At the LDA level, a HfSSe (S-Hf-Se from the bottom) on ZrS₂ bilayer sliding from AbC AcB to AbC BaC stacking (site order bottom to top, uppercase = anion, coherently strained layers) (remark: not checked against measurements) shows a peak sliding shear stress from the AbC AcB stacking configuration of 238 MPa. At the rev-vdW-DF2 level, a stack of two antiparallel HfS₂ monolayers slipping from the AbC AcB to the AbC BaC stacking sequence (biaxial strain of -2%, stacking sequence read from the bottom up, capital letters denote anions) (remark: not checked against measurements) shows a maximum interlayer shear stress of 253 MPa.